First-principles data

corundum-type Ga2O3, Mg on the Ga site, in the q = +1 charge state | GGA-PBEsol | distance from Mg to O (the 4th nearest O): 1.99 Å | stretching force constant between Mg and O (the 4th nearest O): 4.9 eV/Å² | distance from Mg to O (the 5th nearest O): 2.11 Å | stretching force constant between Mg and O (the 5th nearest O): 2.2 eV/Å² | distance from Mg to O (the 6th nearest O): 2.21 Å | stretching force constant between Mg and O (the 6th nearest O): 0.1 eV/Å²